DFT results

Compound; Symmetry; System; Functional; Calculated band gap [eV]
Os2B3; P63/mmc; (10-10) surface, 10.1 Å film; BEEF-vdW; 0.00
(110)-oriented Y4ScAu5 surface; No. 123; 7.4 Å film; hybrid DFT (HSE06); 0.00
CoCuIn3; P3m1; (11-20) surface, 4.4 Å film; DFT (r2SCAN); 0.00
(100)-oriented CaAg3In surface; No. 107; 10.3 Å film; HISS+SOC; 0.00
CdAl4Sb4Se; No. 8; -; TM; 1.03
(100)-oriented Pd3Ni surface; No. 139; 7.6 Å film; HSE03; 0.00
(100)-oriented WRhNi6 surface; No. 139; 3.6 Å film; hybrid DFT (HSE06); 0.00
Ge2O3; No. 148; two-dimensional structure, 1 layer; GW (G0W0@PBEsol); 6.39
(100)-oriented In2PSb surface; No. 46; 10.9 Å film; hybrid DFT (HSE06); 1.16
Hf2NiGeSi; No. 12; -; hybrid DFT (HSE06); 0.00
(100)-oriented BaAg2SnS2Se2 surface; No. 5; 12.3 Å film; hybrid DFT (HSE06); 1.70
Ta4Rh5; -; (100)-oriented film, about 8 Å thick ({110} on the underlying cubic axes); hybrid DFT (HSE06); 0.00